Relaxed structures from a DFT study of interstitial H near the interface of pseudomorphic In0.5Ga0.5P on GaAs(001)

They can include metastable forms and reference structures, such as a clean host or a free molecule. Learned potentials proposed many of the starting structures, and made any amorphous part.

A periodic cell (As48Ga76HIn20P48, charge -1), relaxed in r2SCAN:
193
Lattice="11.3359 0 0 0 11.3359 0 0 0 33.8213" pbc="T T T"
Ga 2.841 2.827 0.625
Ga 8.508 2.828 0.625
Ga 2.841 8.495 0.626
Ga 8.508 8.496 0.625
Ga 0.006 5.661 0.659
Ga 5.674 5.661 0.659
Ga 0.007 11.329 0.659
Ga 5.675 11.329 0.659
As 1.408 1.437 2.057
As 7.074 1.438 2.055
As 4.264 4.228 2.057
As 9.932 4.228 2.057
As 1.407 7.106 2.055
As 7.076 7.105 2.057
As 4.264 9.896 2.057
As 9.932 9.896 2.057
Ga 8.501 0.002 3.446
Ga 2.835 5.671 3.446
Ga 2.835 0.001 3.451
Ga 0.001 2.836 3.491
Ga 5.669 2.835 3.491
Ga 8.503 5.669 3.451
Ga 0.001 8.503 3.491
Ga 5.669 8.503 3.491
As 4.243 1.417 4.884
As 9.906 1.416 4.879
As 1.418 4.27 4.879
As 7.086 4.265 4.883
As 4.241 7.084 4.881
As 9.911 7.084 4.884
As 1.417 9.933 4.884
As 7.086 9.935 4.881
Ga 5.665 0.009 6.303
Ga 11.326 0.01 6.298
Ga 2.829 2.849 6.294
Ga 8.497 2.842 6.3
Ga 5.661 5.677 6.3
Ga 11.333 5.678 6.304
Ga 2.83 8.51 6.3
Ga 8.498 8.514 6.297
As 1.397 1.444 7.697
As 7.076 1.432 7.715
As 4.242 4.266 7.712
As 9.913 4.262 7.71
As 1.409 7.101 7.715
As 7.074 7.103 7.704
As 4.242 9.933 7.71
As 9.909 9.934 7.712
Ga 2.812 0.03 9.107
Ga 8.493 0.016 9.139
Ga 5.656 2.851 9.131
Ga 11.326 2.852 9.136
Ga 2.825 5.684 9.139
Ga 8.492 5.686 9.12
Ga 5.66 8.517 9.128
Ga 11.326 8.521 9.131
As 4.216 1.444 10.524
As 9.909 1.44 10.548
As 1.403 4.269 10.549
As 7.075 4.274 10.531
As 4.243 7.11 10.543
As 9.902 7.105 10.531
As 7.069 9.934 10.543
As 1.399 9.962 10.524
Ga 5.622 0.021 11.933
Ga 2.824 8.559 11.937
Ga 11.324 0.025 11.975
Ga 2.819 2.855 11.978
Ga 8.488 2.865 11.962
Ga 5.664 5.687 11.96
Ga 11.315 5.695 11.959
Ga 8.492 8.517 11.965
As 7.022 1.447 13.32
As 1.393 7.16 13.32
As 1.407 1.433 13.394
As 4.232 4.298 13.37
As 9.905 4.28 13.377
As 7.079 7.098 13.38
As 4.233 9.951 13.381
As 9.884 9.952 13.373
Ga 8.411 0.036 14.749
Ga 2.807 5.769 14.743
Ga 2.822 0.023 14.838
Ga 5.647 2.861 14.776
Ga 11.32 2.862 14.813
Ga 8.495 5.688 14.824
Ga 5.658 8.523 14.787
Ga 11.32 8.538 14.78
As 9.832 1.423 16.121
As 1.438 4.337 16.119
As 4.271 1.449 16.223
As 7.067 4.242 16.213
As 4.252 7.128 16.206
As 9.931 7.123 16.215
As 1.405 9.906 16.23
As 7.063 9.916 16.211
Ga 11.26 0.014 17.546
Ga 5.664 0 17.645
Ga 8.52 2.846 17.642
Ga 2.847 2.928 17.575
Ga 0.001 5.656 17.61
Ga 5.663 5.688 17.612
Ga 2.84 8.511 17.676
Ga 8.503 8.521 17.651
P 0.856 1.995 18.247
P 7.157 1.332 18.95
P 4.219 4.34 18.949
P 7.121 7.034 18.939
P 9.819 4.39 18.958
P 1.48 6.99 18.952
P 4.201 9.999 18.986
P 9.884 9.997 18.956
H 1.825 0.679 19.799
In 5.668 2.809 20.373
In 11.308 2.868 20.361
Ga 2.848 5.652 20.387
Ga 8.47 5.699 20.363
In 0.026 8.494 20.383
In 5.665 8.502 20.378
Ga 8.52 11.326 20.384
Ga 2.888 11.205 20.57
P 9.832 1.396 21.799
P 1.582 4.195 21.797
P 7.239 4.212 21.788
P 4.146 7.062 21.814
P 9.801 7.077 21.796
P 7.244 9.884 21.802
P 4.19 1.389 21.86
P 1.589 9.767 21.919
Ga 2.873 2.795 23.237
Ga 8.534 2.804 23.216
In 0.023 5.632 23.187
In 5.696 5.625 23.204
Ga 8.53 8.478 23.228
In 0.041 11.289 23.208
In 5.726 11.303 23.245
Ga 2.859 8.393 23.308
P 1.559 1.387 24.646
P 9.824 4.225 24.635
P 7.223 7.058 24.639
P 7.252 1.395 24.663
P 4.157 4.222 24.653
P 1.543 7 24.693
P 4.163 9.878 24.657
P 9.824 9.894 24.65
Ga 8.523 5.643 26.045
In 0.02 2.806 26.059
In 5.695 2.804 26.066
Ga 2.854 5.609 26.084
In 0.019 8.47 26.068
In 5.696 8.469 26.076
Ga 2.86 11.303 26.053
Ga 8.537 11.311 26.067
P 4.154 1.379 27.483
P 9.829 1.386 27.493
P 1.547 4.217 27.503
P 7.223 4.241 27.481
P 4.152 7.044 27.489
P 9.816 7.048 27.485
P 1.552 9.904 27.482
P 7.226 9.906 27.488
Ga 2.853 2.799 28.884
Ga 8.521 2.815 28.874
In 0.015 5.644 28.925
In 5.689 5.643 28.927
Ga 2.852 8.478 28.874
Ga 8.52 8.479 28.878
In 0.023 11.311 28.927
In 5.687 11.311 28.924
P 1.563 1.419 30.327
P 7.229 1.427 30.317
P 4.133 4.206 30.32
P 9.799 4.209 30.322
P 1.56 7.093 30.317
P 7.229 7.094 30.321
P 4.132 9.875 30.319
P 9.802 9.876 30.32
Ga 2.846 5.653 31.708
Ga 8.514 5.654 31.712
Ga 2.848 11.317 31.714
Ga 8.514 11.322 31.708
In 0.013 2.819 31.755
In 5.682 2.818 31.756
In 0.013 8.486 31.755
In 5.68 8.487 31.755
P 4.197 1.317 33.157
P 9.865 1.318 33.156
P 1.486 4.332 33.156
P 7.153 4.332 33.156
P 4.196 6.985 33.156
P 9.865 6.986 33.157
P 1.486 9.998 33.158
P 7.153 10.001 33.155

A periodic cell (As48Ga76HIn20P48, charge -1), relaxed in r2SCAN:
193
Lattice="11.3359 0 0 0 11.3359 0 0 0 33.8213" pbc="T T T"
Ga 2.84 2.828 0.627
Ga 8.507 2.828 0.627
Ga 2.839 8.496 0.627
Ga 8.508 8.497 0.626
Ga 0.005 5.663 0.66
Ga 5.673 5.662 0.66
Ga 0.006 11.33 0.66
Ga 5.674 11.331 0.66
As 1.41 1.434 2.061
As 7.078 1.435 2.06
As 4.267 4.225 2.061
As 9.934 4.226 2.06
As 1.41 7.103 2.061
As 7.078 7.102 2.06
As 4.266 9.893 2.061
As 9.934 9.893 2.061
Ga 0.004 2.831 3.494
Ga 5.672 2.83 3.496
Ga 2.838 5.665 3.452
Ga 8.506 5.665 3.454
Ga 0.004 8.498 3.496
Ga 5.672 8.499 3.495
Ga 2.838 11.333 3.454
Ga 8.505 11.333 3.452
As 4.249 1.408 4.89
As 9.915 1.407 4.887
As 1.424 4.259 4.887
As 7.092 4.257 4.89
As 4.248 7.075 4.888
As 9.917 7.075 4.89
As 1.424 9.925 4.89
As 7.093 9.925 4.888
Ga 0 0 6.307
Ga 2.836 2.836 6.304
Ga 8.505 2.832 6.306
Ga 0.004 5.667 6.309
Ga 5.669 5.667 6.308
Ga 2.837 8.5 6.306
Ga 8.505 8.502 6.305
Ga 5.671 11.335 6.309
As 1.414 1.423 7.714
As 7.086 1.418 7.722
As 9.923 4.248 7.719
As 4.251 4.252 7.72
As 1.419 7.087 7.722
As 7.085 7.088 7.717
As 4.253 9.918 7.719
As 9.919 9.92 7.72
Ga 2.831 0.006 9.129
Ga 8.502 0.001 9.145
Ga 0.002 2.835 9.143
Ga 5.667 2.835 9.139
Ga 2.836 5.67 9.145
Ga 8.504 5.669 9.134
Ga 0.001 8.505 9.139
Ga 5.67 8.502 9.14
As 4.242 1.422 10.543
As 7.086 4.253 10.544
As 9.918 7.088 10.545
As 1.416 9.929 10.544
As 9.921 1.421 10.555
As 1.417 4.251 10.556
As 4.254 7.092 10.555
As 7.082 9.918 10.555
Ga 0.003 0.002 11.977
Ga 5.65 0.002 11.963
Ga 2.835 2.835 11.981
Ga 8.5 2.84 11.972
Ga 5.674 5.669 11.97
Ga 11.333 5.675 11.969
Ga 2.836 8.523 11.967
Ga 8.505 8.5 11.975
As 1.421 1.413 13.394
As 7.068 1.415 13.36
As 4.252 4.263 13.38
As 9.912 4.265 13.38
As 1.42 7.103 13.361
As 7.091 7.079 13.387
As 4.241 9.936 13.397
As 9.914 9.925 13.381
Ga 8.472 0.002 14.792
Ga 5.669 2.834 14.789
Ga 11.331 2.842 14.795
Ga 2.837 5.701 14.792
Ga 8.505 5.67 14.834
Ga 0.005 8.506 14.791
Ga 5.67 8.505 14.793
Ga 2.828 0.01 14.853
As 4.285 1.433 16.235
As 9.881 1.426 16.166
As 7.076 4.229 16.222
As 1.425 4.279 16.166
As 4.268 7.104 16.212
As 9.937 7.107 16.223
As 1.414 9.882 16.238
As 7.082 9.895 16.214
Ga 2.892 2.919 17.609
Ga 0.016 5.661 17.623
Ga 5.683 5.679 17.627
Ga 5.672 11.3 17.644
Ga 11.255 11.287 17.578
Ga 8.509 2.822 17.657
Ga 2.871 8.501 17.676
Ga 8.501 8.492 17.663
H 0.284 2.573 17.773
P 1.142 1.674 18.633
P 9.859 4.342 18.942
P 7.143 1.325 18.956
P 4.236 4.346 18.968
P 1.483 6.999 18.953
P 7.144 7.004 18.96
P 4.196 10.003 18.969
P 9.862 9.968 18.972
Ga 2.654 0.129 20.211
In 5.665 2.806 20.406
Ga 2.844 5.666 20.39
Ga 8.504 5.667 20.373
In 0.033 8.501 20.408
In 5.66 8.51 20.36
Ga 8.504 11.326 20.391
In 11.284 2.888 20.466
P 4.096 1.397 21.783
P 9.789 1.397 21.833
P 1.575 4.241 21.829
P 7.234 4.226 21.797
P 4.129 7.092 21.803
P 9.793 7.085 21.797
P 1.602 9.899 21.795
P 7.217 9.899 21.803
In 5.656 0.011 23.188
Ga 2.878 2.809 23.227
Ga 8.502 2.816 23.242
In 0.01 5.669 23.218
In 5.677 5.653 23.197
Ga 2.818 8.484 23.233
Ga 8.511 8.495 23.224
In 0.04 11.288 23.197
P 1.547 1.406 24.637
P 4.148 4.243 24.649
P 9.811 4.239 24.643
P 7.209 7.074 24.636
P 4.141 9.908 24.634
P 9.813 9.907 24.643
P 7.209 1.397 24.652
P 1.546 7.061 24.669
Ga 8.509 5.658 26.047
Ga 2.845 11.323 26.043
In 0.013 2.818 26.059
In 5.679 2.82 26.064
Ga 2.842 5.644 26.064
In 0.008 8.49 26.067
In 5.673 8.496 26.054
Ga 8.517 11.325 26.052
P 4.141 1.393 27.481
P 9.814 1.396 27.485
P 1.542 4.24 27.491
P 7.211 4.253 27.481
P 4.144 7.065 27.481
P 9.807 7.062 27.482
P 1.544 9.922 27.481
P 7.211 9.917 27.478
Ga 2.843 2.816 28.877
Ga 8.512 2.825 28.871
In 0.008 5.656 28.92
In 5.676 5.66 28.92
Ga 2.843 8.493 28.87
Ga 8.508 8.491 28.871
In 0.011 11.326 28.923
In 5.677 11.324 28.918
P 1.556 1.43 30.324
P 7.224 1.434 30.316
P 4.127 4.216 30.317
P 9.794 4.217 30.32
P 1.555 7.102 30.316
P 7.223 7.101 30.319
P 4.127 9.885 30.318
P 9.794 9.884 30.317
Ga 2.841 5.66 31.707
Ga 8.509 5.66 31.709
Ga 2.842 11.326 31.711
Ga 8.509 11.328 31.707
In 0.007 2.826 31.755
In 5.676 2.826 31.752
In 0.007 8.494 31.752
In 5.675 8.494 31.753
P 4.196 1.321 33.158
P 9.863 1.32 33.158
P 1.484 4.335 33.157
P 7.152 4.334 33.157
P 4.195 6.989 33.157
P 9.864 6.989 33.157
P 1.484 10.001 33.158
P 7.152 10.003 33.157

A periodic cell (As48Ga76HIn20P48, charge +1), relaxed in r2SCAN:
193
Lattice="11.3359 0 0 0 11.3359 0 0 0 33.8213" pbc="T T T"
Ga 2.831 2.837 0.628
Ga 8.5 2.837 0.628
Ga 2.832 8.505 0.628
Ga 8.499 8.505 0.628
Ga 5.665 0.003 0.662
Ga 11.333 0.003 0.662
Ga 5.665 5.672 0.661
Ga 11.333 5.671 0.662
As 1.405 1.44 2.06
As 7.073 1.44 2.059
As 4.261 4.231 2.059
As 9.929 4.23 2.06
As 1.405 7.108 2.059
As 7.073 7.108 2.06
As 4.261 9.898 2.06
As 9.929 9.898 2.059
Ga 2.834 0 3.451
Ga 8.502 0.001 3.45
Ga 0 2.834 3.493
Ga 5.668 2.835 3.492
Ga 2.834 5.668 3.45
Ga 8.502 5.669 3.451
Ga 0 8.502 3.492
Ga 5.668 8.502 3.493
As 4.249 1.408 4.887
As 9.916 1.407 4.888
As 1.424 4.257 4.888
As 7.092 4.257 4.887
As 4.248 7.075 4.887
As 9.916 7.076 4.887
As 1.423 9.925 4.887
As 7.092 9.926 4.887
Ga 2.837 2.831 6.298
Ga 8.504 2.832 6.298
Ga 0.002 5.666 6.302
Ga 5.67 5.665 6.301
Ga 2.835 8.498 6.298
Ga 8.505 8.5 6.298
Ga 0.003 11.333 6.301
Ga 5.672 11.334 6.302
As 1.421 1.413 7.717
As 7.09 1.414 7.719
As 4.256 4.244 7.718
As 9.924 4.245 7.717
As 1.42 7.08 7.719
As 7.089 7.082 7.716
As 4.256 9.913 7.715
As 9.925 9.913 7.718
Ga 0.005 2.828 9.127
Ga 5.673 2.829 9.129
Ga 2.838 5.66 9.13
Ga 8.507 5.663 9.127
Ga 0.004 8.496 9.129
Ga 5.672 8.497 9.125
Ga 2.84 11.329 9.127
Ga 8.51 11.331 9.13
As 4.259 1.409 10.547
As 7.092 4.243 10.548
As 4.259 7.08 10.545
As 9.925 7.078 10.548
As 1.425 9.909 10.547
As 7.09 9.91 10.545
As 9.932 1.412 10.551
As 1.423 4.237 10.551
Ga 2.84 2.817 11.961
Ga 8.512 2.828 11.958
Ga 0.005 5.657 11.954
Ga 5.675 5.663 11.952
Ga 2.84 8.49 11.958
Ga 8.505 8.494 11.956
Ga 0.016 11.329 11.958
Ga 5.678 11.329 11.954
As 1.439 1.391 13.395
As 7.101 1.402 13.376
As 4.252 4.25 13.37
As 9.924 4.249 13.381
As 1.428 7.064 13.376
As 7.095 7.069 13.38
As 4.254 9.918 13.376
As 9.922 9.919 13.369
Ga 8.527 0.003 14.802
Ga 0.011 2.821 14.77
Ga 5.68 2.834 14.754
Ga 2.83 5.641 14.803
Ga 8.509 5.66 14.808
Ga 0 8.49 14.754
Ga 5.668 8.494 14.763
Ga 2.856 11.312 14.829
As 4.304 1.433 16.217
As 9.952 1.426 16.217
As 1.418 4.203 16.217
As 7.087 4.215 16.204
As 4.275 7.073 16.196
As 9.946 7.091 16.203
As 1.407 9.859 16.216
As 7.109 9.874 16.192
Ga 5.819 0.052 17.583
Ga 8.528 2.839 17.635
Ga 5.663 5.631 17.596
Ga 11.33 5.638 17.601
Ga 2.773 8.36 17.622
Ga 8.543 8.504 17.63
Ga 0.019 11.322 17.622
Ga 2.848 2.814 17.656
H 3.431 10.821 17.876
P 4.198 4.324 18.947
P 9.858 4.338 18.945
P 7.164 6.979 18.892
P 9.875 10.001 18.948
P 4.089 10.076 18.886
P 1.462 1.341 18.969
P 7.185 1.365 18.973
P 1.435 6.952 18.972
Ga 8.537 0.014 20.383
In 5.665 2.837 20.376
In 11.325 2.848 20.373
Ga 2.822 5.635 20.381
Ga 8.508 5.661 20.392
In 11.33 8.501 20.377
Ga 2.78 0.041 20.47
In 5.825 8.344 20.488
P 9.787 1.444 21.805
P 4.116 1.452 21.816
P 1.537 4.241 21.806
P 7.205 4.249 21.794
P 4.077 7.117 21.778
P 9.775 7.105 21.795
P 1.518 9.907 21.822
P 7.213 9.953 21.795
In 5.646 0.02 23.235
In 11.319 0.018 23.234
Ga 2.82 2.848 23.249
Ga 8.492 2.846 23.236
In 5.658 5.678 23.212
In 11.325 5.677 23.216
Ga 8.497 8.505 23.24
Ga 2.815 8.528 23.257
P 1.528 1.428 24.647
P 7.196 1.431 24.64
P 4.121 4.27 24.637
P 9.793 4.258 24.638
P 1.525 7.094 24.638
P 7.188 7.098 24.635
P 4.128 9.925 24.65
P 9.784 9.928 24.64
Ga 2.825 0.011 26.067
Ga 8.488 0.011 26.065
In 5.66 2.85 26.073
In 11.326 2.845 26.079
Ga 2.824 5.682 26.066
Ga 8.494 5.675 26.057
In 5.662 8.508 26.084
In 11.325 8.511 26.074
P 4.128 1.416 27.476
P 9.794 1.411 27.479
P 1.527 4.273 27.479
P 7.195 4.274 27.477
P 4.126 7.079 27.482
P 9.793 7.079 27.475
P 1.524 9.94 27.478
P 7.194 9.941 27.482
In 5.66 0.011 28.934
In 11.328 0.008 28.934
Ga 2.827 2.843 28.88
Ga 8.495 2.842 28.878
In 5.662 5.674 28.934
In 11.328 5.676 28.932
Ga 2.825 8.51 28.88
Ga 8.496 8.509 28.88
P 1.544 1.45 30.315
P 7.211 1.451 30.316
P 4.114 4.229 30.316
P 9.782 4.23 30.314
P 1.542 7.118 30.316
P 7.212 7.118 30.315
P 4.113 9.899 30.314
P 9.783 9.897 30.316
Ga 2.829 0.006 31.713
Ga 8.497 0.005 31.713
Ga 2.829 5.673 31.713
Ga 8.498 5.673 31.713
In 5.663 2.839 31.762
In 11.331 2.84 31.76
In 5.663 8.508 31.759
In 11.331 8.507 31.762
P 4.186 1.33 33.156
P 9.854 1.33 33.155
P 1.475 4.345 33.156
P 7.144 4.346 33.156
P 4.186 6.998 33.155
P 9.854 6.998 33.156
P 1.475 10.014 33.156
P 7.143 10.014 33.155

A periodic cell (As48Ga76HIn20P48, charge +1), relaxed in r2SCAN:
193
Lattice="11.3359 0 0 0 11.3359 0 0 0 33.8213" pbc="T T T"
Ga 2.835 2.833 0.629
Ga 8.502 2.833 0.629
Ga 2.834 8.501 0.629
Ga 8.502 8.501 0.629
Ga 0 -0.001 0.663
Ga 5.668 0 0.663
Ga 0 5.668 0.663
Ga 5.668 5.667 0.663
As 1.406 1.439 2.059
As 7.074 1.439 2.058
As 4.263 4.229 2.059
As 9.931 4.229 2.058
As 1.406 7.107 2.058
As 7.074 7.107 2.059
As 4.262 9.897 2.058
As 9.93 9.897 2.059
Ga 2.835 0 3.449
Ga 8.502 0 3.448
Ga 2.834 5.669 3.448
Ga 8.502 5.668 3.449
Ga 0 2.834 3.491
Ga 5.669 2.834 3.491
Ga 0 8.502 3.491
Ga 5.668 8.502 3.491
As 4.247 1.41 4.884
As 9.913 1.409 4.883
As 1.422 4.261 4.883
As 7.09 4.259 4.884
As 4.246 7.078 4.884
As 9.915 7.077 4.884
As 1.422 9.927 4.884
As 7.09 9.928 4.884
Ga 5.669 0.001 6.298
Ga 11.335 0 6.296
Ga 2.835 2.837 6.292
Ga 8.503 2.834 6.295
Ga 0.001 5.669 6.298
Ga 5.668 5.669 6.297
Ga 2.834 8.503 6.295
Ga 8.502 8.503 6.293
As 1.415 1.422 7.706
As 7.085 1.419 7.713
As 9.921 4.25 7.712
As 4.253 4.251 7.712
As 1.417 7.087 7.713
As 7.084 7.088 7.71
As 4.251 9.919 7.712
As 9.919 9.918 7.712
Ga 2.83 0.006 9.116
Ga 8.503 0 9.124
Ga 0.002 2.834 9.121
Ga 5.67 2.837 9.123
Ga 2.836 5.669 9.124
Ga 8.502 5.67 9.119
Ga -0.001 8.502 9.123
Ga 5.669 8.503 9.12
As 4.247 1.422 10.535
As 9.923 1.419 10.541
As 1.418 4.248 10.541
As 7.088 4.253 10.54
As 4.254 7.09 10.54
As 9.918 7.085 10.54
As 1.414 9.925 10.535
As 7.084 9.916 10.54
Ga 5.66 0.002 11.937
Ga 8.509 2.838 11.948
Ga 5.672 5.672 11.948
Ga 11.334 5.664 11.944
Ga 2.835 8.514 11.94
Ga 2.838 2.838 11.955
Ga 8.5 8.5 11.952
Ga 11.334 11.334 11.951
As 7.079 1.415 13.347
As 1.418 7.092 13.346
As 1.424 1.409 13.371
As 4.25 4.269 13.371
As 9.919 4.257 13.377
As 7.091 7.077 13.377
As 4.248 9.929 13.369
As 9.906 9.926 13.372
Ga 5.686 2.846 14.749
Ga 2.837 0.002 14.797
Ga 8.47 0.002 14.777
Ga 0.008 2.829 14.765
Ga 2.834 5.703 14.774
Ga 8.506 5.667 14.806
Ga 5.667 8.506 14.762
Ga 11.326 8.488 14.75
As 4.292 1.435 16.183
As 9.901 1.418 16.171
As 7.087 4.226 16.21
As 1.427 4.265 16.168
As 4.268 7.111 16.206
As 9.935 7.097 16.211
As 1.417 9.87 16.183
As 7.07 9.894 16.207
Ga 11.273 11.248 17.528
Ga 5.692 0.022 17.605
Ga 8.518 2.832 17.644
Ga 2.928 2.912 17.558
Ga 0.003 5.655 17.612
Ga 5.682 5.675 17.598
Ga 2.813 8.474 17.637
Ga 8.498 8.494 17.632
H 0.421 2.394 18.049
P 1.308 1.521 18.733
P 7.157 1.332 18.945
P 4.222 4.354 18.947
P 1.474 6.984 18.947
P 7.132 7.014 18.938
P 4.174 10.022 18.924
P 9.853 9.984 18.945
P 9.853 4.348 18.969
In 5.695 2.842 20.345
In 11.327 8.476 20.346
Ga 2.844 5.67 20.385
Ga 8.486 5.684 20.387
In 5.667 8.498 20.37
Ga 8.501 11.327 20.381
In 11.287 2.891 20.489
Ga 3.08 11.097 20.677
P 9.771 1.404 21.82
P 4.147 1.464 21.821
P 7.216 4.238 21.797
P 1.576 4.253 21.823
P 4.121 7.098 21.799
P 9.787 7.098 21.798
P 1.512 9.858 21.844
P 7.214 9.905 21.791
Ga 8.495 2.837 23.244
In 5.672 5.666 23.215
In 11.332 5.675 23.225
Ga 8.501 8.498 23.234
In 5.699 11.324 23.246
In 11.327 0.008 23.252
Ga 2.823 2.841 23.278
Ga 2.846 8.462 23.277
P 9.802 4.247 24.641
P 7.203 7.085 24.638
P 4.136 9.915 24.644
P 9.795 9.908 24.647
P 1.535 1.415 24.659
P 7.207 1.427 24.657
P 4.142 4.253 24.65
P 1.528 7.073 24.664
In 5.667 2.836 26.093
In 11.331 2.837 26.087
Ga 2.837 5.66 26.078
Ga 8.502 5.668 26.062
In 5.673 8.496 26.082
In 11.331 8.502 26.09
Ga 2.839 11.33 26.075
Ga 8.504 11.331 26.072
P 4.135 1.401 27.487
P 9.802 1.401 27.485
P 1.534 4.259 27.488
P 7.206 4.266 27.484
P 4.136 7.07 27.484
P 9.799 7.067 27.484
P 1.534 9.93 27.486
P 7.201 9.929 27.484
In 0.001 -0.001 28.94
Ga 2.833 2.83 28.889
Ga 8.502 2.833 28.885
In -0.001 5.667 28.94
In 5.67 5.667 28.939
Ga 2.835 8.499 28.886
Ga 8.502 8.499 28.885
In 5.669 11.333 28.94
P 1.548 1.442 30.322
P 7.217 1.443 30.319
P 4.12 4.222 30.318
P 9.788 4.222 30.32
P 1.549 7.111 30.319
P 7.217 7.111 30.321
P 4.12 9.89 30.32
P 9.788 9.89 30.318
Ga 2.835 5.666 31.716
Ga 8.502 5.667 31.717
Ga 2.835 11.334 31.718
Ga 8.503 11.335 31.716
In 0 2.833 31.766
In 5.669 2.833 31.764
In 0 8.501 31.764
In 5.668 8.501 31.765
P 4.19 1.325 33.157
P 9.857 1.325 33.158
P 1.479 4.341 33.157
P 7.147 4.341 33.157
P 4.189 6.993 33.157
P 9.858 6.993 33.157
P 1.479 10.009 33.158
P 7.147 10.009 33.157

A periodic cell (As48Ga76HIn20P48, charge +1), relaxed in r2SCAN:
193
Lattice="11.3359 0 0 0 11.3359 0 0 0 33.8213" pbc="T T T"
Ga 2.833 2.835 0.619
Ga 8.501 2.835 0.619
Ga 2.833 8.503 0.619
Ga 8.501 8.503 0.618
Ga 5.667 0.001 0.652
Ga 11.335 0.002 0.652
Ga -0.001 5.669 0.653
Ga 5.667 5.67 0.652
As 1.406 1.439 2.054
As 7.075 1.439 2.054
As 4.263 4.229 2.053
As 9.931 4.229 2.054
As 1.407 7.106 2.054
As 7.074 7.107 2.053
As 4.263 9.897 2.053
As 9.931 9.897 2.053
Ga 8.504 -0.001 3.443
Ga 2.835 5.667 3.444
Ga 8.502 5.667 3.442
Ga 2.835 11.335 3.442
Ga 0.002 2.833 3.486
Ga 5.67 2.833 3.484
Ga 0.001 8.502 3.484
Ga 5.669 8.501 3.485
As 4.249 1.407 4.878
As 9.917 1.407 4.881
As 1.426 4.256 4.883
As 7.092 4.257 4.88
As 4.249 7.075 4.881
As 9.917 7.075 4.878
As 1.425 9.925 4.88
As 7.092 9.925 4.88
Ga 2.839 2.829 6.295
Ga 8.505 2.832 6.295
Ga 0.003 5.666 6.297
Ga 5.671 5.665 6.298
Ga 2.837 8.499 6.295
Ga 8.506 8.498 6.293
Ga 0.004 11.333 6.298
Ga 5.671 11.334 6.297
As 1.422 1.413 7.712
As 7.087 1.416 7.71
As 4.258 4.244 7.712
As 9.924 4.247 7.71
As 1.42 7.083 7.71
As 7.089 7.083 7.71
As 4.256 9.916 7.71
As 9.924 9.913 7.71
Ga 0.007 2.831 9.129
Ga 5.677 2.831 9.135
Ga 2.837 5.661 9.129
Ga 8.507 5.663 9.132
Ga 0.005 8.498 9.132
Ga 5.674 8.499 9.127
Ga 2.838 11.329 9.135
Ga 8.505 11.331 9.127
As 4.255 1.418 10.543
As 9.925 1.413 10.533
As 1.419 4.247 10.545
As 7.095 4.246 10.549
As 4.259 7.08 10.533
As 9.923 7.084 10.545
As 1.42 9.908 10.547
As 7.09 9.912 10.542
Ga 2.839 2.832 11.975
Ga 8.526 2.83 11.972
Ga 0.003 5.665 11.975
Ga 5.674 5.668 11.963
Ga 2.839 8.478 11.968
Ga 8.507 8.497 11.976
Ga 5.673 11.334 11.962
Ga 11.334 11.331 11.961
As 1.404 1.415 13.366
As 7.107 1.403 13.363
As 4.242 4.277 13.372
As 9.927 4.259 13.392
As 1.425 7.065 13.388
As 7.094 7.072 13.38
As 4.253 9.911 13.357
As 9.918 9.924 13.379
Ga 5.685 2.85 14.749
Ga 0.051 2.868 14.832
Ga 8.504 5.66 14.841
Ga 0.005 8.495 14.794
Ga 5.674 8.505 14.788
Ga 2.812 11.315 14.781
Ga 8.506 11.333 14.834
Ga 2.807 5.627 14.875
As 4.293 1.393 16.089
As 9.932 1.45 16.198
As 7.064 4.231 16.22
As 4.255 7.117 16.198
As 9.948 7.087 16.216
As 1.402 9.902 16.212
As 7.086 9.888 16.215
As 1.498 4.148 16.309
Ga 5.654 0.023 17.626
Ga 0.043 5.631 17.629
Ga 5.67 5.707 17.625
Ga 11.303 11.329 17.62
Ga 8.51 2.835 17.665
Ga 2.837 8.507 17.666
Ga 8.512 8.492 17.672
Ga 3.209 2.491 18.026
P 7.15 1.342 18.938
H 4.237 1.569 18.934
P 9.853 4.355 18.944
P 1.455 7.025 18.949
P 4.179 10.021 18.94
P 9.845 10.004 18.948
P 1.386 1.291 18.985
P 4.215 4.453 18.984
P 7.144 7.017 18.952
Ga 2.806 0.007 20.416
Ga 8.495 0.013 20.401
In 5.623 2.827 20.356
In 11.31 2.852 20.384
Ga 2.822 5.721 20.413
Ga 8.488 5.668 20.41
In 5.655 8.521 20.371
In 11.322 8.515 20.384
P 4.097 1.439 21.824
P 9.776 1.44 21.806
P 1.546 4.248 21.789
P 7.207 4.224 21.792
P 4.119 7.128 21.814
P 9.777 7.106 21.797
P 1.538 9.894 21.818
P 7.204 9.918 21.794
In 5.658 0.011 23.221
In 11.329 0.005 23.215
Ga 8.493 2.845 23.243
In 5.668 5.666 23.201
In 11.331 5.672 23.208
Ga 8.49 8.51 23.236
Ga 2.823 2.842 23.25
Ga 2.826 8.508 23.258
P 1.518 1.425 24.645
P 7.195 1.425 24.643
P 4.127 4.265 24.638
P 9.798 4.26 24.64
P 1.524 7.085 24.645
P 7.192 7.09 24.634
P 4.126 9.93 24.648
P 9.79 9.927 24.638
Ga 2.825 0.011 26.06
Ga 8.493 0.006 26.059
In 5.658 2.843 26.068
In 11.325 2.842 26.075
Ga 2.828 5.673 26.061
Ga 8.495 5.676 26.054
In 5.662 8.506 26.07
In 11.326 8.509 26.067
P 4.127 1.414 27.479
P 9.793 1.41 27.48
P 1.529 4.267 27.48
P 7.196 4.27 27.475
P 4.128 7.079 27.479
P 9.795 7.08 27.477
P 1.526 9.936 27.477
P 7.196 9.935 27.479
In 5.662 0.006 28.923
In 11.33 0.005 28.924
Ga 2.829 2.839 28.876
Ga 8.494 2.84 28.873
In 5.664 5.673 28.923
In 11.33 5.674 28.923
Ga 2.827 8.508 28.873
Ga 8.497 8.507 28.874
P 1.545 1.446 30.314
P 7.211 1.447 30.314
P 4.116 4.23 30.314
P 9.783 4.229 30.312
P 1.544 7.115 30.313
P 7.213 7.114 30.314
P 4.115 9.898 30.312
P 9.784 9.897 30.313
Ga 2.831 0.003 31.706
Ga 8.498 0.004 31.705
In 11.332 2.838 31.75
Ga 2.831 5.672 31.705
Ga 8.499 5.671 31.706
In 5.664 8.506 31.75
In 5.664 2.838 31.751
In 11.333 8.506 31.751
P 4.188 1.329 33.152
P 9.856 1.329 33.151
P 1.476 4.343 33.152
P 7.145 4.343 33.152
P 4.188 6.997 33.151
P 9.856 6.997 33.152
P 1.477 10.011 33.152
P 7.144 10.011 33.151
